Simulation summary

* amorphous oxide with a metal composition of In:Ga:Zn = 1:4:1, O atom (neighbours Ga at 1.82 Å (which has 4 O), Ga at 1.93 Å (5 O), In at 2.22 Å (2 O); 3.57 Å from the defect) at an O vacancy holding one H (charge -1; as H on metal; the missing O was bonded to 1 In and 2 Ga; nearest metals Ga at 1.8 Å, Ga at 2.0 Å, In at 2.5 Å, Zn at 3.3 Å and Ga at 3.4 Å): r2SCAN (remark: not checked against measurements; a learned potential made the glass; it may ionize in a larger cell; metals trap two of the electrons, and in HSE06 such forms are almost never as stable as charge +1; without the cell's charged background, about 0.2 eV higher per unit of positive charge; with the core hole its sign may differ) initial-state O 1s binding-energy shift (relative to its element's mean in the defect-free film) -0.61 eV, initial-state O 1s binding-energy shift (relative to the same atom without the defect) -0.48 eV
* Ga2O3 in the amorphous phase, O atom (bonded to 3 Ga; 3.41 Å from the defect) at interstitial H (charge -1; as a hydroxyl; nearest metals Ga at 2.5 Å, Ga at 2.5 Å, Ga at 2.7 Å, Ga at 2.9 Å and Ga at 3.1 Å): r2SCAN (remark: not checked against measurements; a learned potential made the glass; metals trap two of the electrons; without the cell's charged background, about 0.2 eV higher per unit of positive charge; with the core hole its sign may differ) initial-state O 1s binding-energy shift (relative to its element's mean in the defect-free film) -0.30 eV, initial-state O 1s binding-energy shift (relative to the same atom without the defect) -0.03 eV
* amorphous oxide with a metal composition of In:Ga:Zn = 3:1:1, O atom (bonded to 1 In and 2 Ga; 3.96 Å from the defect) at an O vacancy (charge 0; the missing O was bonded to 2 In and 1 Ga; nearest metals In at 1.6 Å, Ga at 1.7 Å, In at 2.2 Å, In at 3.1 Å and Zn at 3.5 Å): r2SCAN (remark: not checked against measurements; a learned potential made the glass; with the core hole its sign may differ) initial-state O 1s binding-energy shift (relative to its element's mean in the defect-free film) 0.76 eV, initial-state O 1s binding-energy shift (relative to the same atom without the defect) -0.01 eV
* amorphous In-Ga mixed oxide with a molar In-to-Ga ratio of 1:2, O atom (neighbours Ga at 1.83 Å (which has 4 O), In at 2.12 Å (5 O), In at 2.26 Å (6 O)), pristine, quenched model 5: r2SCAN (remark: not checked against measurements; a learned potential made the glass) initial-state O 1s binding-energy shift (relative to its element's mean in the defect-free film) 0.31 eV
* amorphous Ga-Zn oxide (Ga:Zn = 1:1), O atom (bonded to 2 Ga and 1 Zn; 3.80 Å from the defect) at an O vacancy holding two H (charge +2; as one H on metal and a hydroxyl; the missing O was bonded to 2 Ga and 1 Zn; nearest metals Ga at 1.9 Å, Ga at 1.9 Å, Ga at 3.5 Å, Zn at 3.8 Å and Ga at 3.8 Å): r2SCAN (remark: not checked against measurements; a learned potential made the glass; includes a lasting rearrangement of the glass; without the cell's charged background, about 0.2 eV higher per unit of positive charge; with the core hole its sign may differ) initial-state O 1s binding-energy shift (relative to its element's mean in the defect-free film) -0.02 eV, initial-state O 1s binding-energy shift (relative to the same atom without the defect) 0.02 eV
* amorphous In-Ga-Zn oxide (In:Ga:Zn = 1:3:6), O atom (bonded to 1 Ga and 2 Zn; 3.37 Å from the defect) at interstitial H (charge -1; as a hydroxyl; nearest metals Ga at 2.5 Å, Zn at 2.5 Å, In at 3.0 Å, In at 3.0 Å and Ga at 3.0 Å): r2SCAN (remark: not checked against measurements; a learned potential made the glass; it may ionize in a larger cell; metals trap two of the electrons, and in HSE06 such forms are almost never as stable as charge +1; without the cell's charged background, about 0.2 eV higher per unit of positive charge; with the core hole its sign may differ) initial-state O 1s binding-energy shift (relative to its element's mean in the defect-free film) -0.23 eV, initial-state O 1s binding-energy shift (relative to the same atom without the defect) -0.04 eV
* amorphous Ga-Zn mixed oxide with a molar Ga-to-Zn ratio of 1:5, O atom (bonded to 4 Zn; 3.59 Å from the defect) (the lower in shift of 2 such) at interstitial H (charge -1; as a hydroxyl; nearest metals Zn at 2.3 Å, Zn at 2.5 Å, Zn at 2.8 Å, Zn at 3.0 Å and Zn at 3.4 Å): r2SCAN (remark: not checked against measurements; a learned potential made the glass; metals trap two of the electrons, and in HSE06 such forms are almost never as stable as charge +1; includes a lasting rearrangement of the glass; without the cell's charged background, about 0.2 eV higher per unit of positive charge; with the core hole its sign may differ) initial-state O 1s binding-energy shift (relative to its element's mean in the defect-free film) -0.16 eV, initial-state O 1s binding-energy shift (relative to the same atom without the defect) 0.33 eV
* amorphous oxide with a metal composition of In:Ga:Zn = 2:3:1, O atom (neighbours Ga at 1.83 Å (which has 4 O), In at 2.11 Å (6 O), In at 2.19 Å (6 O)), pristine, quenched model 3: r2SCAN (remark: not checked against measurements; a learned potential made the glass) initial-state O 1s binding-energy shift (relative to its element's mean in the defect-free film) -0.50 eV
* amorphous In-Zn mixed oxide with a molar In-to-Zn ratio of 1:1, O atom (bonded to 1 In and 3 Zn; 3.69 Å from the defect) at interstitial H (charge -1; as a hydroxyl; nearest metals In at 2.6 Å, Zn at 2.6 Å, In at 2.6 Å, In at 2.9 Å and Zn at 2.9 Å): r2SCAN (remark: not checked against measurements; a learned potential made the glass; metals trap two of the electrons, and in HSE06 such forms are almost never as stable as charge +1; includes a lasting rearrangement of the glass; without the cell's charged background, about 0.2 eV higher per unit of positive charge; with the core hole its sign may differ) initial-state O 1s binding-energy shift (relative to its element's mean in the defect-free film) 0.28 eV, initial-state O 1s binding-energy shift (relative to the same atom without the defect) -0.05 eV
* amorphous In-Zn oxide (In:Zn = 2:1), O atom (bonded to 4 In; 2.86 Å from the defect) at an O vacancy holding one H (charge +1; as H on metal; the missing O was bonded to 3 In and 1 Zn; nearest metals In at 2.3 Å, In at 2.4 Å, In at 2.4 Å, Zn at 2.7 Å and In at 2.9 Å): r2SCAN (remark: not checked against measurements; a learned potential made the glass; the structure isn't a minimum in HSE06; includes a lasting rearrangement of the glass; without the cell's charged background, about 0.2 eV higher per unit of positive charge; with the core hole its sign may differ) initial-state O 1s binding-energy shift (relative to its element's mean in the defect-free film) -0.15 eV, initial-state O 1s binding-energy shift (relative to the same atom without the defect) 0.01 eV
* amorphous In-Zn mixed oxide with a molar In-to-Zn ratio of 1:3, O atom (bonded to 4 Zn; 3.09 Å from the defect) at an O vacancy with one H 3.7 Å away (charge -1; as H on metal; the missing O was bonded to 4 Zn; the metals nearest to the vacant site are Zn at 1.3 Å, Zn at 1.7 Å, Zn at 1.7 Å, Zn at 2.8 Å and In at 3.3 Å): r2SCAN (remark: not checked against measurements; a learned potential made the glass; it may ionize in a larger cell; metals trap two of the electrons, and in HSE06 such forms are almost never as stable as charge +1; includes a lasting rearrangement of the glass; without the cell's charged background, about 0.2 eV higher per unit of positive charge; with the core hole its sign may differ) initial-state O 1s binding-energy shift (relative to its element's mean in the defect-free film) 0.06 eV, initial-state O 1s binding-energy shift (relative to the same atom without the defect) -0.01 eV
* amorphous oxide with a metal composition of In:Ga:Zn = 5:1:6, O atom (bonded to 2 In and 1 Zn; 2.76 Å from the defect) at an O vacancy with one H 2.5 Å away (charge -1; as H on metal; the missing O was bonded to 3 In; the metals nearest to the vacant site are In at 1.9 Å, In at 2.2 Å, In at 2.4 Å, In at 2.5 Å and Ga at 3.6 Å): r2SCAN (remark: not checked against measurements; a learned potential made the glass; it may ionize in a larger cell; metals trap two of the electrons, and in HSE06 such forms are almost never as stable as charge +1; includes a lasting rearrangement of the glass; without the cell's charged background, about 0.2 eV higher per unit of positive charge; with the core hole its sign may differ) initial-state O 1s binding-energy shift (relative to its element's mean in the defect-free film) -0.08 eV, initial-state O 1s binding-energy shift (relative to the same atom without the defect) 0.04 eV
* amorphous In-Ga mixed oxide with a molar In-to-Ga ratio of 1:5, O atom (bonded to 3 Ga; 3.04 Å from the defect) at an O vacancy (charge +2; the missing O was bonded to 4 Ga; nearest metals Ga at 2.1 Å, Ga at 2.3 Å, Ga at 2.4 Å, Ga at 2.7 Å and Ga at 3.1 Å): r2SCAN (remark: not checked against measurements; a learned potential made the glass; includes a lasting rearrangement of the glass; without the cell's charged background, about 0.2 eV higher per unit of positive charge; with the core hole its sign may differ) initial-state O 1s binding-energy shift (relative to its element's mean in the defect-free film) -0.13 eV, initial-state O 1s binding-energy shift (relative to the same atom without the defect) -0.29 eV